Calculated properties

Formula	Space group	Theory	Calculated VBM–CBM gap [eV]
Ti2CO	P-3m1	WC	0.0